DD-PBE0 on HSE06 geometries predicts that substitutional Mo on the In site paired with a vacancy on the In sublattice in bixbyite indium oxide (charge +1, spin 1/2, on the In site with 6 O at a mean 2.18 Å and the In site with 6 O at a mean 2.19 Å, about C1 symmetry, nucleus: Mo with 6 O at 1.75 to 2.20 Å, part of the defect, 5.45 Å from the atom with the most spin) (remark: transition-metal guests' couplings missed their lab check; this charge is never the stable one) has a ⁹⁵Mo Fermi contact coupling of 0.01 MHz and an anisotropic ⁹⁵Mo hyperfine constant b (A∥ = a + 2b) of -0.03 MHz.